Simulation summary

Task: estimate the GGA-PBEsol result for Hg3Zn2STe4 (Cm).
Answer: calculated band gap 0.00 eV